Simulation summary

When Au2SiS3 (Cc) is calculated with DFT-PBEsol, the ΔEf is -0.26 eV atom⁻¹.